{"formula": "gas-phase dissociative ionization e⁻ + GeCl3(OtBu) → GeCl2(OtBu) + Cl⁺ + 2 e⁻", "xc": "B2GP-PLYP-D3(BJ)//ωB97X-D3(BJ)", "remark": "not checked against measurements", "thermochemical threshold energy at 0 K [eV]": 16.73}
{"formula": "adlayer of tmeda on Si-terminated NiSi2(111)", "case": "1.15 nm² cell, tmeda: tetramethylethylenediamine", "xc": "optB88-vdW//rev-vdW-DF2", "remark": "not checked against measurements", "mean adsorption energy per adsorbate (negative if bound) (0.9 per nm²) [eV]": -1.59, "mean adsorption energy per adsorbate (negative if bound) (2.6 per nm²) [eV]": -1.42}
{"formula": "anatase TiO₂ co-doped with 1 Y on Ti and 1 F on O sites per 8 formula units", "case": "energetically most favorable arrangement found, stress-free monoclinic cell (Cm)", "xc": "r2SCAN+rVV10", "remark": "not checked against measurements; functionals give different space groups", "effective coordination number of Y": 5.7, "largest displacement of Y from its ideal site [Å]": 0.04, "largest displacement of O from its ideal site [Å]": 0.43, "largest displacement of F from its ideal site [Å]": 0.68}
{"formula": "the gas-phase reaction cyclo[C(CH(CH3)2)CH2CH2C(CH3)CHCH] → cyclo[C(CH(CH3)2)CHCH2C(CH3)CHCH] + H", "xc": "RPBE//PBE0-D3(BJ)", "remark": "not checked against measurements", "reaction enthalpy at 298 K [kJ/mol]": 280.7}
{"formula": "H_i defect in amorphous In-Ga-Zn oxide, cation ratio In:Ga:Zn = 2:2:1", "case": "168-atom supercell, sample 7", "xc": "HISS", "remark": "a learned potential made the glass; not checked against measurements", "transition level below conduction band (+1/-1, between each charge's most stable site, counting only the hydride at -1) [eV]": -0.59, "transition level below conduction band (+1/-1, between each charge's most stable site) [eV]": -0.26}
{"formula": "free-standing HfO₂ slab (parent phase: monoclinic P21/c, orientation: (1̄11), cation layers: 6)", "case": "bare, doped with 2 N for O and 1 O vacancy per 44 Å² cell, dopants in the middle layers", "xc": "PBEsol on r2SCAN+rVV10 geometries", "remark": "not checked against measurements", "solution energy (taking up NH3 and giving off H2O) [eV per N]": 3.007, "magnitude of the change on doping in the vacuum-level step [eV]": 0.27}
{"formula": "reaction Ru(acac)3(g) + 3/2 Si2H6(g) → Ru(s) + 3 SiH3OC(CH3)(CHC(CH3)(O))(g)", "case": "acac: acetylacetonate", "xc": "ωB97M(2) with measured sublimation enthalpies", "remark": "the same calculation in ωB97M-V missed its lab check", "reaction enthalpy at 298 K [eV]": -1.91}
{"formula": "silicon carbide (SiC)", "sg": "P6₃mc", "case": "(101̄0) surface plane, 4H polytype, 16.0 Å slab, relaxed in the 1×1 cell, cut between atomic planes 0.89 Å apart, with Si and C outermost on both sides, for the C atom 0.63 Å below the outermost atom", "xc": "r²SCAN", "outward displacement from the bulk site [Å]": 0.14, "lateral displacement from the bulk site [Å]": 0.13, "Bader charge [e]": -2.68, "shortest C-Si distance [Å]": 1.856}